formula & space group & theory & volume [Å^3/atom] \\
\hline
InSbTe$_{2}$ & R3m & r²SCAN+rVV10 & 32.7 \\
copper germanium telluride & Imm2 & r²SCAN+rVV10 & 26.4 \\